1. pristine NiAl (110) facet, As atom (bonded to 3 H, and to Ni of the surface) of intact adsorbed AsH3, at a coverage of 1.08/nm²: r2SCAN ΔSCF on r2SCAN+rVV10 geometries (remark: not checked against measurements; at best metastable, as a reacted form is lower) core-level As 3d5/2 binding-energy shift (relative to As bonded to 3 H in gaseous AsH3, after adding the adsorbate-free surface's work function) -1.47 eV, initial-state part of the As 3d5/2 shift (relative to As bonded to 3 H in gaseous AsH3, after adding the adsorbate-free surface's work function) 1.86 eV, final-state (screening) part of the As 3d5/2 shift (relative to As bonded to 3 H in gaseous AsH3, after adding the adsorbate-free surface's work function) -3.33 eV
2. zinc-blende GaP (F-43m), O on P's site next to Zn on Ga's site, net spin 1 μB at charge -1 and 0 μB at charge -2: DD-r2SCAN (remark: one charge is never the lowest (negative U); the pair isn't bound at some charges; one vibration describes it poorly; such barriers missed their lab check, and real ones can be far lower) classical capture barrier from the configuration-coordinate curves (electron capture at charge -1) 0.01 eV
3. H/Si(100)-(2×1) at 1 ML coverage (one H on each dimerized Si), band of the rock of CH3 bonded to C (mixed with the N-C stretch of CH3 bonded to N; the lower in wavenumber of 2 such; one mode per cell) at the reacting site after the step Si-H* + Hf(NEtMe)4 → Si-NEtMe* + HfH(NEtMe)3, cell area 1.2 nm²: PBEsol (remark: not checked against measurements; the product may have lower forms; rough, from few k-points) infrared intensity (per cell, summed over both in-plane directions) 63 km/mol
4. InGaZnO4 (amorphous, bare surface), surface In atom (bonded to 4 O, and to C of the adsorbate; 1.1 Å below the adsorbate-free surface's top heavy atom) beside intact adsorbed AlMe3, at a coverage of 0.86/nm²: PBEsol ΔSCF on r2SCAN+rVV10 geometries (remark: its lab check passed, but had no case like this; one small patch, and a learned potential made the glass; at best metastable, as a reacted form is lower) core-level In 3d5/2 binding-energy shift (relative to the substrate's own line) 0.03 eV
5. (0001) surface of β-Si3N4 with 6.0 NH2 nm⁻² and 6.0 NH nm⁻², etch step (*N)Si(OH)3 + H2O(g) → *NH + Si(OH)4(g) (H2O breaking the last Si-N back bond; once the site has reacted with 2 H2O), 1.50 nm² surface cell: transition-state theory on HSE06-D3(BJ)//r2SCAN+rVV10 (remark: r2SCAN+rVV10 missed its lab check on barriers) log10 of the rate of crossing the barrier in s⁻¹ (from the gas at 1 Torr, per free site, 25 °C) -20.0, log10 of the rate of crossing the barrier in s⁻¹ (from the gas at 1 Torr, per free site, 250 °C) -10.7, log10 of the rate of crossing the barrier in s⁻¹ (from the gas at 1 Torr, per free site, 600 °C) -5.5, log10 of the rate constant of crossing the barrier in s⁻¹ (from the adsorbed state, 25 °C) -17.4, log10 of the rate constant of crossing the barrier in s⁻¹ (from the adsorbed state, 250 °C) -4.7, log10 of the rate constant of crossing the barrier in s⁻¹ (from the adsorbed state, 600 °C) 2.1
6. gas-phase dissociative electron attachment e⁻ + AlH2(iBu) → AlH2⁻ + iBu: r2SCAN-D4//ωB97X-D3(BJ) (remark: not checked against measurements) thermochemical threshold energy at 0 K 2.08 eV
7. Ca-substituted wurtzite AlN, 18.8% on cation sites, with 6.25% of N sites vacant to compensate, σ = 0, single SQS configuration, Al39Ca9N45: LDA longitudinal sound speed along c at open circuit 8.14 km/s
8. HfO2 (amorphous, 6.7 surface OH per nm²), C atom (bonded to O and 2 C) of intact adsorbed hexafluoroacetylacetone (enol), at a coverage of 0.84/nm²: HSE06 ΔSCF on r2SCAN+rVV10 geometries (remark: not checked against measurements; one small patch, and a learned potential made the glass; at best metastable, as a reacted form is lower; a bond of the surface opens) core-level C 1s binding-energy shift (relative to C bonded to O and 2 C in gaseous Hhfac, 1.23, 1.43 and 1.54 Å from its heavy neighbours) -2.68 eV